[r2SCAN shifted to the HSE06 gap] indium niobate [Cmmm]: refractive index n along [100] at λ = 589 nm = 2.31, refractive index along the b axis at 589 nm = 2.06, n_c(589 nm) = 2.32
[r²SCAN] Ti2NiGa3 [Pmm2]: Ga 4p electron count per atom (filled states) = 2.4, DOS-weighted average of E − E_F over occupied Ga 4p states = -3.82 eV
[r2SCAN+rVV10] Cs₂NaAlBi₂ [Ibam]: energy above the convex hull = 0.0 meV per atom, E_coh = 2.46 eV atom⁻¹, mass per unit volume = 5.28 g/cm^3, E_form (SOC) = -0.517 eV atom⁻¹
[r2SCAN+rVV10] C10H13N2O7Re [P-1]: first-neighbor distance r(H–O) = 1.01 Å, first-neighbor distance r(N–H) = 1.02 Å, first-neighbor distance r(H–C) = 1.09 Å, first-neighbor distance r(C–O) = 1.16 Å, first-neighbor distance r(N–C) = 1.48 Å, first-neighbor distance r(Re–C) = 1.90 Å
[r2SCAN+rVV10] Rb8Sb2Se [Immm]: formation energy per atom = -0.71 eV atom⁻¹
[r²SCAN] C40 vanadium disilicide: real permittivity ε′ at 633 nm = 13, ε_2 at 633 nm = 23
[r2SCAN+rVV10] C₁₃H₈Br₃CuN₂O [Pc]: energy separation ΔE to the next valence band = 0.00 eV
[r²SCAN] MgHfZn₁₁ [C2/m]: average Bader volume per Mg atom = 5.3 Å^3, average Bader volume per Hf atom = 17.5 Å^3, average Bader volume per Zn atom = 15.6 Å^3
[r²SCAN] Zr₃Ti₃Ge₂Si [P-62m] (remark: metallic, and in good metals electrons carry most of the heat): electronic part of the thermal conductivity at 300 K derived from the electrical resistivity via the W–F law = 16 W/(m K), B/G ratio = 1.63, longitudinal sound velocity v_L = 6.45 km s⁻¹, transverse speed of sound = 3.75 km s⁻¹, average sound velocity = 4.16 km s⁻¹, Debye temperature θ_D = 473 K, κ_L,min = 1.1 W/(m K)
[r2SCAN shifted to the HSE06 gap] barium zinc germanate [P6₃]: threshold energy for direct absorption of 1 per micrometer = 4.94 eV, computed absorption onset relative to the band gap = 0.13 eV, threshold energy for direct absorption of 10 per micrometer = 5.72 eV, α_direct at λ = 589 nm = 0.00 per μm, ideal PCE at 0.5 μm absorber thickness (direct transitions only) = 0.0 %
[HSE06] C12H8CdN10S2 [Aea2]: computed direct gap E_g^dir = 3.32 eV, computed E_gap with SO coupling = 3.24 eV
[r2SCAN+rVV10] CdSb₆S₈I₄ [P-1]: first-neighbor distance r(Sb–S) = 2.46 Å, first-neighbor distance r(Cd–S) = 2.67 Å, first-neighbor distance r(Sb–I) = 3.03 Å
[r²SCAN] BaHg₂F₈ [I422]: m*_DOS (electrons) = 37 m_e, conduction-band effective DOS at 300 K = 5.7e+21 cm⁻³, CB1–CB2 separation within the CBM spin channel = 0.00 eV, valence band DOS mass = 25 m_e, effective density of states at the valence band edge at 300 K = 3.1e+21 cm⁻³, energy separation to the next valence band of the same spin = 0.00 eV
[r²SCAN] Na₄AuSn [Fmmm]: average interband ε₂ between 800 and 2500 nm = 17
[r2SCAN+rVV10] ordered IrTeBr₀.₅Cl₀.₅ [Pmm2]: plasma energy = 1.02 eV, square root of the mean-square Fermi velocity = 4.82 ×10⁵ m/s, ρλ = 265 ×10⁻¹⁶ Ω m², ħω_p,min = 0.21 eV, maximum plasma frequency = 1.73 eV, ρ × λ (best axis) = 96.5 ×10⁻¹⁶ Ω m²
[r2SCAN shifted to the HSE06 gap] CsBC₂F₈ [P2₁/m]: index of refraction at 37° to the a-axis for a wavelength of 589 nm = 1.40, refractive index (589 nm, 49° from c) = 1.41, refractive index along the b axis at 589 nm = 1.42